Simulation summary

formula & space group & functional & formation enthalpy [eV/atom] & measured \\
\hline
Rb2ZrBr6 & Fm-3m & r²SCAN+rVV10 & -1.86 & - \\
Nb$_4$InC$_2$As & P-6m2 & r2SCAN & -0.63 & - \\
NaAg2CuTe2 & C2/m & r2SCAN & -0.34 & - \\
SrNi3B & Imma & r2SCAN & -0.21 & - \\
Sc$_2$CuGa$_3$ & Pmm2 & r²SCAN+rVV10 & -0.61 & - \\
Ag$_8$Al$_7$SnTe$_{16}$ & I-4 & HSEsol & -0.41 & - \\
SrNd$_2$Se$_4$ & I-42d & r²SCAN+rVV10 & -2.27 & - \\
gamma-Ge3N4 & Fd-3m & r2SCAN & -0.04 & Ge3N4 (phase not stated): formation enthalpy -65.3 kJ/mol (298 K) \\